{"formula": "AlSnF5", "sg": "P21", "xc": "r2SCAN, an upper bound", "depth of the polar well [meV per atom]": -3.2}